Within HSE06 + spin-orbit coupling, the interface of Al$_x$Ga$_{1-x}$As (x = 0.1875) with Al$_x$Ga$_{1-x}$As (x = 0.6875) (substrate: GaAs(001)) is found to have an electron barrier from the first layer into the second of 0.131 eV, a hole barrier from the first layer into the second of 0.289 eV, a calculated first layer's gap of 1.53 eV and a calculated second layer's gap of 1.95 eV.

the interface of PbZrO$_3$ with BaZrO$_3$ (substrate: PbZrO$_3$(001)) was studied in a dielectric-dependent hybrid + spin-orbit coupling (remark: this method failed a lab check: barrier for electrons), where its electron barrier from the first layer into the second equals 0.748 eV.

Within HSE06 + spin-orbit coupling, the interface of Hg$_x$Zn$_{1-x}$Te (x = 0.0625) with CdS$_{1-x}$Se$_x$ (x = 0.8125) (substrate: ZnTe(001)) is found to have an electron barrier from the first layer into the second of -1.19 eV, a hole barrier from the first layer into the second of 0.883 eV, a calculated first layer's gap of 1.78 eV and a calculated second layer's gap of 1.47 eV.

the interface of In$_{0.4375}$Al$_{0.125}$Ga$_{0.4375}$As with Al$_x$Ga$_{1-x}$As (x = 0.75) (substrate: In$_{0.125}$Al$_{0.875}$As(001)) was studied in HSE06 + spin-orbit coupling, where its electron barrier from the first layer into the second equals 0.489 eV, its hole barrier from the first layer into the second equals 0.422 eV, its calculated first layer's gap equals 0.976 eV and its calculated second layer's gap equals 1.89 eV.

the interface of β-AlIn$_x$Ga$_{1-x}$O$_3$ (x = 0.25) with β-AlGaO$_3$ (substrate: β-Ga$_2$O$_3$($\bar{2}$01)) was studied in a dielectric-dependent hybrid + spin-orbit coupling, where its electron barrier from the first layer into the second equals 0.159 eV, its calculated first layer's gap equals 5.75 eV and its calculated second layer's gap equals 6.05 eV.

Within HSE06 + spin-orbit coupling, the interface of InP$_{1-x}$Sb$_x$ (x = 0.3125) with AlAs$_{0.125}$P$_{0.375}$Sb$_{0.5}$ (substrate: InP(001)) is found to have an electron barrier from the first layer into the second of 0.420 eV, a hole barrier from the first layer into the second of 0.438 eV and a calculated second layer's gap of 1.43 eV.

Within HSE06 + spin-orbit coupling, the interface of In$_{0.25}$Al$_{0.1875}$Ga$_{0.5625}$As with Al$_{0.625}$Ga$_{0.375}$As$_{0.9375}$Sb$_{0.0625}$ (substrate: GaAs(001)) is found to have an electron barrier from the first layer into the second of 0.307 eV, a hole barrier from the first layer into the second of 0.210 eV, a calculated first layer's gap of 1.26 eV and a calculated second layer's gap of 1.78 eV.

the interface of In$_{0.5625}$Al$_{0.4375}$As$_{0.25}$P$_{0.75}$ with In$_{0.6875}$Al$_{0.125}$Ga$_{0.1875}$As$_{0.5}$P$_{0.5}$ (substrate: InP(001)) was studied in HSE06 + spin-orbit coupling, where its electron barrier from the first layer into the second equals -0.465 eV, its hole barrier from the first layer into the second equals -0.206 eV, its calculated first layer's gap equals 1.84 eV and its calculated second layer's gap equals 1.17 eV.

InAs/In0.8125Al0.125Ga0.0625P on GaP0.1875Sb0.8125(001) was studied in HSE06 + spin-orbit coupling, where its electron barrier from the first layer into the second equals 0.625 eV, its hole barrier from the first layer into the second equals 0.408 eV, its calculated first layer's gap equals 0.315 eV and its calculated second layer's gap equals 1.35 eV.

Within HSE06 + spin-orbit coupling, the interface of GaAs with In$_{0.125}$Al$_{0.1875}$Ga$_{0.6875}$As$_{0.75}$Sb$_{0.25}$ (substrate: GaAs(001)) is found to have an electron barrier from the first layer into the second of 0.105 eV, a hole barrier from the first layer into the second of -0.346 eV, a calculated first layer's gap of 1.30 eV and a calculated second layer's gap of 1.06 eV.

Within HSE06 + spin-orbit coupling, the interface of CdS$_{1-x}$Te$_x$ (x = 0.875) with CdSe$_{1-x}$Te$_x$ (x = 0.8125) (substrate: CdTe(001)) is found to have an electron barrier from the first layer into the second of -0.00270 eV, a hole barrier from the first layer into the second of 0.0321 eV, a calculated first layer's gap of 1.10 eV and a calculated second layer's gap of 1.13 eV.

the interface of In$_{0.25}$Ga$_{0.75}$As$_{0.625}$Sb$_{0.375}$ with In$_{0.125}$Ga$_{0.875}$As$_{0.875}$Sb$_{0.125}$ (substrate: InP(001)) was studied in HSE06 + spin-orbit coupling, where its electron barrier from the first layer into the second equals -0.111 eV, its hole barrier from the first layer into the second equals 0.189 eV, its calculated first layer's gap equals 0.496 eV and its calculated second layer's gap equals 0.574 eV.

Within HSE06 + spin-orbit coupling, Ge0.90625Sn0.09375/Zn0.8125Cd0.1875Se on Ge(110) (remark: this method failed a lab check: barrier for electrons) is found to have an electron barrier from the first layer into the second of 0.0683 eV.

Within HSE06 + spin-orbit coupling, the interface of Zn$_x$Cd$_{1-x}$Se (x = 0.3125) with Hg$_{0.4375}$Cd$_{0.3125}$Mg$_{0.25}$Se (substrate: Zn$_{0.25}$Cd$_{0.75}$Se(001)) is found to have an electron barrier from the first layer into the second of -0.421 eV, a hole barrier from the first layer into the second of -0.0964 eV, a calculated first layer's gap of 1.56 eV and a calculated second layer's gap of 1.04 eV.

Within HSE06 + spin-orbit coupling, the interface of In$_{0.375}$Al$_{0.3125}$Ga$_{0.3125}$P with In$_x$Al$_{1-x}$P (x = 0.25) (substrate: AlP$_{0.9375}$Sb$_{0.0625}$(001)) is found to have an electron barrier from the first layer into the second of -0.205 eV, a hole barrier from the first layer into the second of 0.251 eV, a calculated first layer's gap of 2.09 eV and a calculated second layer's gap of 2.14 eV.

the interface of In$_{0.625}$Ga$_{0.375}$As$_{0.6875}$P$_{0.3125}$ with In$_{0.625}$Al$_{0.125}$Ga$_{0.25}$As$_{0.0625}$P$_{0.9375}$ (substrate: In$_{0.625}$Al$_{0.375}$As(001)) was studied in HSE06 + spin-orbit coupling, where its electron barrier from the first layer into the second equals 0.424 eV, its hole barrier from the first layer into the second equals 0.218 eV, its calculated first layer's gap equals 0.732 eV and its calculated second layer's gap equals 1.37 eV.